Simulation summary

Al-N scission intermediate (AlN model cluster: Al(OH)<sub>2</sub>(H<sub>2</sub>O)-NHAl(OH)<sub>2</sub>(H<sub>2</sub>O), etchant: HCl, solvent: water), 3 further explicit waters, etchant at 1 mol/L, its parts already together, a path on which the metal first binds the new group; at this point: with the bond whole and a new group other than water on the metal by ωB97M-V/SMD//B3LYP-D4 → Al-N Wiberg bond order (bond to the leaving group) 0.46, intrinsic atomic orbital charge on the central Al 1.35 e, intrinsic atomic orbital charge on the leaving N -1.05 e, Al-Cl Wiberg bond order (new bond) 0.75
the second transition state in the aqueous cleavage of the Al-N bond of Al(OH)2(H2O)-NHAl(OH)2(H2O) (a cluster model of AlN) by H3PO4, 3 further explicit waters, etchant at 1 mol/L, a path on which the metal first binds the new group; at this point: Al-N breaks by ωB97M-V/SMD//B3LYP-D4 → Al-N Wiberg bond order (bond to the leaving group) 0.09, intrinsic atomic orbital charge on the central Al 1.55 e, intrinsic atomic orbital charge on the leaving N -1.08 e
first transition state in the aqueous cleavage of the Al-N bond of [Al(OH)3-NH2]⁻ (a cluster model of AlN in an alkali) by HF, 3 further explicit waters, etchant at 1 mol/L, a path on which the metal first binds the new group; at this point: Al-F forms by ωB97M-V/SMD//B3LYP-D4 → Al-N Wiberg bond order (bond to the leaving group) 0.38, intrinsic atomic orbital charge on the central Al 1.47 e, intrinsic atomic orbital charge on the leaving N -0.81 e, Al-F Wiberg bond order (forming bond) 0.10